DFT results

Formula	System	Functional	Remark	Ta 4f7/2 BE shift from the substrate signal [eV]
TaN(100) (cubic, clean, distorted)	surface Ta atom (bonded to 5 N, and to As of the adsorbate; 0.6 Å below the adsorbate-free surface's top heavy atom; one of 2 alike) beside reacted AsH3 (split into AsH2 (on Ta) and H (on Ta)), coverage 0.65 per nm²	RPBE ΔSCF on r2SCAN+rVV10 geometries	its lab check passed, but had no case like this; the thin slab distorts; the surface is metastable, as it has a lower form; the slab is probably too thin, so it may be 0.4 eV off; other products may be lower	-0.33